1. GB diffusion of In in the Σ5 (310)[001] symmetric tilt GB of fcc Cu: RPBE (remark: the same calculation in r2SCAN missed its lab check) activation energy Q for diffusion parallel to [001], incl. any defect formation 1.37 eV, activation energy Q for diffusion parallel to [1-30], incl. any defect formation 1.46 eV, activation energy in the easiest direction minus the bulk value -0.10 eV, Ea,gb(min) − Ea,bulk + ΔE_seg -0.98 eV
2. GB diffusion of Zn in the Σ5 (210)[001] symmetric tilt GB of fcc Al: DFT (PBEsol) (remark: the same calculation in r2SCAN missed its lab check) activation energy Q for diffusion parallel to [001], incl. any defect formation 0.46 eV, activation energy Q for diffusion parallel to [1-20], incl. any defect formation 0.83 eV, activation energy in the easiest direction minus the bulk value -0.83 eV, Ea,gb(min) − Ea,bulk + ΔE_seg -1.01 eV
3. Rh self-diffusion along the Σ9 (114)[1-10] symmetric tilt grain boundary in fcc Rh: RPBE (remark: the same calculation in r2SCAN missed its lab check) activation energy Q for diffusion parallel to [1-10], incl. any defect formation 2.08 eV, activation energy Q for diffusion parallel to [22-1], incl. any defect formation 2.47 eV, activation energy in the easiest direction minus the bulk value -1.36 eV
4. GB diffusion of H in the Σ5 (310)[001] symmetric tilt GB of fcc Ag: RPBE (remark: the same calculation in r2SCAN missed its lab check) activation energy Q for diffusion parallel to [001], incl. any defect formation 0.09 eV, activation energy Q for diffusion parallel to [1-30], incl. any defect formation 0.17 eV, activation energy in the easiest direction minus the bulk value -0.05 eV, Ea,gb(min) − Ea,bulk + ΔE_seg -0.24 eV
5. GB diffusion of Ga in the Σ5 (310)[001] symmetric tilt GB of fcc Au: RPBE (remark: the same calculation in r2SCAN missed its lab check) activation energy Q for diffusion parallel to [001], incl. any defect formation 0.51 eV, activation energy Q for diffusion parallel to [1-30], incl. any defect formation 0.54 eV, activation energy in the easiest direction minus the bulk value -0.03 eV, Ea,gb(min) − Ea,bulk + ΔE_seg -0.47 eV